{"compound": "TiSi2", "space_group": "Fddd, no. 70", "system": "magnesium atoms randomly occupying titanium lattice sites, 36% of Ti sites, equivalent to 11.9 per 100 total lattice sites", "method": "LDA on PBEsol geometries", "N(EF) [states/(eV atom)]": 0.41}
{"compound": "CuAl2", "space_group": "I4/mcm, no. 140", "system": "molybdenum atoms randomly occupying aluminum lattice sites, 18% of Al sites, equivalent to 11.9 per 100 total lattice sites", "method": "r²SCAN on PBEsol geometries", "remark": "a cell changed shape, which a film might not allow", "N(EF) [states/(eV atom)]": 0.39}
{"compound": "MoP", "space_group": "P-6m2", "system": "free-standing 3.02 nm thick (0001) film, 19 atomic layers, both faces Mo-terminated, with 5.5 F atoms/nm² adsorbed in an ordered layer on the top face", "method": "PBEsol + non-self-consistent spin-orbit coupling on rescaled r²SCAN geometries", "N(EF) per atom of the conductor [states/(eV atom)]": 0.567}
{"compound": "non-crystalline Ru45Si30N25", "system": "formed by rapid cooling of the melt", "method": "r²SCAN on PBEsol geometries", "remark": "its elements have begun to separate, so it may depend on the cell's size; not fully relaxed; a learned potential made the glass", "electronic density of states at the Fermi energy [states/(eV atom)]": 0.45}
{"compound": "IrSi", "space_group": "Pnma, no. 62", "system": "freestanding 0.83 nm thick membrane with (101) surface orientation, made, 12-atomic-layer slab, Ir-terminated on both sides, unrelaxed spacing of 0.21 Å to the subsurface Si layer", "method": "PBEsol + non-self-consistent spin-orbit coupling on rescaled r²SCAN geometries", "remark": "functionals differ widely on its moments", "N(EF) [states/(eV atom)]": 0.679}
{"compound": "OsAl", "space_group": "Pm-3m, no. 221", "system": "unsupported nanowire of diameter 0.8 nm with its axis along [110], made, modeled as a periodic Al8Os8 cell of 16 atoms", "method": "PBEsol on rescaled r²SCAN geometries", "remark": "partly reconstructed from the ideal cut; functionals differ widely on its moments; its moments gain little, and may vanish with more k-points", "N(EF) [states/(eV atom)]": 0.719}
{"compound": "Ir", "space_group": "Fm-3m, no. 225", "system": "sulfur atoms randomly occupying iridium lattice sites, concentration of 12.0 per 100 host sites", "method": "r²SCAN on PBEsol geometries", "remark": "many defects may have changed form on relaxing; not fully relaxed", "N(EF) [states/(eV atom)]": 0.83}
{"compound": "VSi2", "space_group": "P6_222, no. 180", "system": "anti-site disordering, long-range order parameter S = 0.76 (S = 1 fully ordered, S = 0 fully random), ferromagnetic starting moments", "method": "LDA on PBEsol geometries", "N(EF) [states/(eV atom)]": 0.51, "excess energy per atom over the defect-free crystal [eV atom⁻¹]": 0.215}
{"compound": "TaN", "space_group": "Fm-3m, no. 225", "system": "freestanding 0.66 nm thick membrane with (100) surface orientation, made, thickness of 3 atomic planes", "method": "PBEsol + non-self-consistent spin-orbit coupling on rescaled r²SCAN geometries", "N(EF) [states/(eV atom)]": 0.760}
{"compound": "NiSi", "space_group": "Pnma, no. 62", "system": "antimony atoms randomly occupying silicon lattice sites, 24% of Si sites, equivalent to 12.0 per 100 total lattice sites", "method": "LDA on PBEsol geometries", "remark": "a cell changed shape, which a film might not allow", "N(EF) [states/(eV atom)]": 0.38}
{"compound": "NbAs", "space_group": "I41md", "system": "free-standing 1.13 nm thick (112) film, 10 atomic layers, unlike faces with the top one Nb-terminated, with 3.2 Cl atoms/nm² adsorbed in an ordered layer on the top face", "method": "PBEsol on rescaled r²SCAN geometries", "remark": "functionals differ widely on its moments", "N(EF) per atom of the conductor [states/(eV atom)]": 0.620}
{"compound": "WC", "space_group": "P-6m2, no. 187", "system": "freestanding 0.71 nm thick membrane with (0001) surface orientation, made, 5 atomic layers thick, W-terminated top and bottom, top side covered with 6.8 ordered H adatoms per nm²", "method": "RPBE on rescaled r²SCAN geometries", "N(EF) per atom of the conductor [states/(eV atom)]": 0.461}
{"compound": "TiAl", "space_group": "P4/mmm, no. 123", "system": "freestanding 1.85 nm thick membrane with (111) surface orientation, made, slab of 8 atomic layers, Miller indices based on the 4-atom cell", "method": "PBEsol on rescaled r²SCAN geometries", "remark": "a lower magnetic state may have been missed; functionals differ widely on its moments", "N(EF) [states/(eV atom)]": 1.01}
{"compound": "Rh", "space_group": "Fm-3m", "system": "randomly placed Mg atoms on Rh sites, 12.0 per 100 lattice sites", "method": "LDA on PBEsol geometries", "N(EF) [states/(eV atom)]": 1.2}
{"compound": "non-crystalline Ru54Al36C10", "system": "formed by rapid cooling of the melt", "method": "PBEsol", "remark": "a learned potential made the glass", "electronic density of states at the Fermi energy [states/(eV atom)]": 0.65}
{"compound": "OsSi", "space_group": "Pm-3m, no. 221", "system": "freestanding 1.46 nm thick membrane with (110) surface orientation, made, thickness of 7 atomic planes", "method": "r2SCAN", "N(EF) [states/(eV atom)]": 0.341}
{"compound": "Mo3Si", "space_group": "Pm-3n, no. 223", "system": "chlorine atoms randomly occupying molybdenum lattice sites, 8% of Mo sites, equivalent to 6.2 per 100 total lattice sites", "method": "PBEsol", "remark": "many defects may have changed form on relaxing", "N(EF) [states/(eV atom)]": 0.52}
{"compound": "Ta", "space_group": "Im-3m, no. 229", "system": "molybdenum atoms randomly occupying tantalum lattice sites, concentration of 6.0 per 100 host sites", "method": "LDA on PBEsol geometries", "N(EF) [states/(eV atom)]": 1.1}
{"compound": "NiAl", "space_group": "Pm-3m, no. 221", "system": "copper atoms randomly occupying nickel lattice sites, 24% of Ni sites, equivalent to 11.8 per 100 total lattice sites", "method": "PBEsol", "N(EF) [states/(eV atom)]": 0.30}
{"compound": "Re", "space_group": "P6_3/mmc, no. 194", "system": "freestanding 0.45 nm thick membrane with (0001) surface orientation, made, thickness of 2 atomic planes", "method": "r2SCAN", "N(EF) [states/(eV atom)]": 1.16}
{"compound": "Pt2Al3", "space_group": "P-3m1", "system": "free-standing 1.06 nm thick (01-12) film, 15 atomic layers", "method": "PBEsol + non-self-consistent spin-orbit coupling on rescaled r²SCAN geometries", "N(EF) [states/(eV atom)]": 0.276}
{"compound": "Cu", "space_group": "Fm-3m, no. 225", "system": "fluorine atoms randomly occupying copper lattice sites, concentration of 5.8 per 100 host sites", "method": "LDA on PBEsol geometries", "remark": "many defects may have changed form on relaxing", "N(EF) [states/(eV atom)]": 0.29}
{"compound": "Os2Al3", "space_group": "I4/mmm, no. 139", "system": "freestanding 0.67 nm thick membrane with (101) surface orientation, made, 11 atomic layers, symmetric Al termination, as-cut d12 = 0.59 Å to the subsurface Al layer", "method": "PBEsol + non-self-consistent spin-orbit coupling on rescaled r²SCAN geometries", "N(EF) [states/(eV atom)]": 0.617}
{"compound": "Al3Ir", "space_group": "P63/mmc", "system": "free-standing 0.63 nm diameter [0001] nanowire, 16 atoms per repeat, as Al12Ir4", "method": "r2SCAN", "remark": "partly reconstructed from the ideal cut; another spin state competes", "smeared DOS at EF (Fermi level inside the gap) [states/(eV atom)]": 0.297}